Task: estimate the DFT (r2SCAN) result for Hf$_{2}$Zr$_{3}$N$_{5}$ (I4/mmm, No. 139).
Answer: density of states within about 0.4 eV of the Fermi level 0.309 states/eV per atom

Q: What does HSEsol give for cobalt incorporated on the aluminum sublattice in B2 PdAl (site fraction 1/16) (remark: doubtful)?
A: The net spin moment of the cell is 2.057 μB.

Task: estimate the DFT (PBEsol) result for Zr substituting for Ta in HfTa2Nb3N6 (P-6m2) (1 in 8).
Answer: substitution energy -1.09 eV

Q: What does MACE-MPA-0 (machine-learned potential) give for chlorine incorporated on the sulfur sublattice (4-fold site) in Sc$_{2}$MnS$_{4}$ (C2/m, No. 12) (site fraction 1/16)?
A: The substitution energy is -0.53 eV.

Q: What does DFT (PBEsol) give for neutral silver on the scandium site (next to 4 Ag and 9 Sc) in Sc$_{4}$RuAg (P4/mmm, No. 123) (24-atom simulation cell)?
A: The density of states within about 0.4 eV of the Fermi level is 1.053 states/eV per atom.

Task: estimate the hybrid DFT (HSE06) result for Cs$_{2}$RuO$_{2}$Cl$_{4}$ (I4/mmm, No. 139).
Answer: formation energy -1.30 eV per atom

Task: estimate the DFT (r2SCAN) result for Te substituting for Br in Cs2NiBrCl5 (I4mm) (1 in 4) (remark: doubtful).
Answer: substitution energy -1.98 eV

Task: estimate the rev-vdW-DF2 result for the (0 1 0) surface of Rb$_{2}$ZrCl$_{4}$Br$_{2}$ (C2/m, No. 12) (7.2 Å thick).
Answer: ionization energy 7.09 eV

Task: estimate the DFT (r2SCAN) result for a neutral vacancy on the niobium sublattice (next to 8 Nb) in Nb$_{3}$Mo (P4/mmm, No. 123) (32-atom simulation cell).
Answer: density of states within about 0.4 eV of the Fermi level 1.026 states/eV per atom

Task: estimate the DFT (PBEsol) result for the (0 0 1) surface of LaPtAl (Pnma, No. 62) (11.7 Å thick).
Answer: calculated band gap 0.00 eV

Q: What does HSE12s give for the (1 1 0) surface of HfRu$_{2}$Ge (Fm-3m, No. 225) (4.4 Å thick)?
A: The calculated band gap is 0.00 eV.

Q: What does hybrid DFT (HSE06) give for the (1 1 0) surface of Ca$_{2}$MgAu (P4/mmm, No. 123) (5.1 Å thick) (remark: doubtful)?
A: The density of states within about 0.2 eV of the Fermi level is 0.720 states/eV per atom.

Task: estimate the r²SCAN+D3(BJ) result for a 2D slab of Y$_{2}$CI$_{2}$ (R-3m, No. 166) (1L).
Answer: cleavage energy 0.27 J/m²

Task: estimate the hybrid DFT (HSE06) result for lead incorporated on the iron sublattice in Cs$_{4}$KLiFe$_{2}$F$_{12}$ (R-3m, No. 166) (site fraction 1/4).
Answer: calculated gap between filled and empty levels 1.393 eV, net spin moment of the cell 16 μB and largest spin moment on one atom 4.240 μB

Q: What does DFT (PBEsol) give for Fe2GeO5 (Cmcm)?
A: The calculated band gap is 0.00 eV.

Task: estimate the DFT (LDA) result for the (1 1 0) surface of MgTi$_{2}$Mo (P4/mmm, No. 123) (11.4 Å thick) (remark: doubtful: it includes the strain energy of another functional's geometry).
Answer: surface energy 1.93 J/m²

Q: What does DFT (r2SCAN) give for the (0 0 1) surface of Pb$_{4}$CdS$_{5}$ (Immm, No. 71) (10.3 Å thick)?
A: The surface energy is 0.68 J/m².

Q: What does DFT (PBEsol) give for a neutral interstitial fluorine atom in Ac$_{2}$ZnMnO$_{6}$ (C2/m, No. 12) (30-atom simulation cell)?
A: The net spin moment of the cell is 8 μB and the largest spin moment on one atom is 2.443 μB.

Task: estimate the r²SCAN+D3(BJ)-ATM result for a neutral F interstitial in Cs2OsO2F4 (C2/m) (36-atom cell, from the pure elements).
Answer: formation energy -0.52 eV

Task: estimate the hybrid DFT (HSE06) result for the (1 1 0) surface of Hf$_{2}$NbAg (P4/mmm, No. 123) (9.5 Å thick) (remark: doubtful: it includes the strain energy of another functional's geometry).
Answer: surface energy 1.91 J/m²

Q: What does DFT (PBEsol) give for Cd5Zn2Se7 (R3m)?
A: The bulk modulus is 54 GPa.

Task: estimate the DFT (r2SCAN) result for Ru3Co7Cu4 (P3m1).
Answer: formation energy 0.14 eV per atom

Task: estimate the hybrid DFT (HSE06) result for the (0 1 0) surface of CuIn$_{2}$Se$_{3}$Cl (Cm, No. 8) (10.2 Å thick).
Answer: ionization energy 6.14 eV

Q: What does HSE12+SOC give for the (110) surface of RbAlS2 (Ama2) (5.2 Å film)?
A: The calculated smallest direct gap is 3.914 eV.